DFT results

r2SCAN+rVV10 gives the etch step (*Si)GeF3 + F(g) → *Si• + GeF4(g) (F• breaking the last Ge-Si back bond, from the Ge side) on Si(111) terminated with one H per outermost Si atom (1.15 nm² cell) a zero-point correction to the reaction energy (from the separated reactants to the separated products) of 0.05 eV.